First-principles data

crystal & space group & case & functional & remark & energy above the most favorable binding site at the terrace center [eV] \\
\hline
copper (Cu) & Fm-3m & atomic bromine adsorbed on the (111) surface, unreconstructed, with the B step (close-packed, with a triangular microfacet), on the vicinal (332) surface with terraces 11.7 Å wide, one Br per 7.6 Å of step, with Br in the terrace's middle, bonded to 1 Cu of the terrace & PBEsol & not checked against measurements; on a coarse k-mesh; may be a saddle & 0.45 \\